Calculated properties

r2SCAN predicts that Mg8Ga3Ge2 (Cmmm, orthorhombic) has a spectral reflectance R(λ) at 450 nm of 61 %, a spectral reflectance R(λ) at 550 nm of 59 %, a spectral reflectance R(λ) at 633 nm of 56 % and a spectral reflectance R(λ) at 650 nm of 56 %.